First-principles data

tetragonal ScIr4ZnGa2 (P4/mmm, no. 123) was studied in r2SCAN, where its absorption cross section per particle volume (C_abs/V) for a small sphere immersed in water, 400 to 700 nm equals 11 μm²/μm³ and its absorption cross section per particle volume (C_abs/V) for a small sphere immersed in water, 700 to 1350 nm equals 6.8 μm²/μm³.
trigonal LaPdSbH (P3m1, no. 156) was studied in r2SCAN, where its absorption cross section per particle volume (C_abs/V) for a small sphere immersed in water, 400 to 700 nm equals 15 μm²/μm³ and its absorption cross section per particle volume (C_abs/V) for a small sphere immersed in water, 700 to 1350 nm equals 11 μm²/μm³.
tetragonal Sc2TiN3 (I4/mmm, no. 139) was studied in r2SCAN, where its absorption cross section per particle volume (C_abs/V) for a small sphere immersed in water, 400 to 700 nm equals 9.2 μm²/μm³ and its absorption cross section per particle volume (C_abs/V) for a small sphere immersed in water, 700 to 1350 nm equals 24 μm²/μm³.
hexagonal Nb2V3Pt (P6_3/mmc, no. 194) was studied in r2SCAN, where its absorption cross section per particle volume (C_abs/V) for a small sphere immersed in water, 400 to 700 nm equals 11 μm²/μm³ and its absorption cross section per particle volume (C_abs/V) for a small sphere immersed in water, 700 to 1350 nm equals 3.5 μm²/μm³.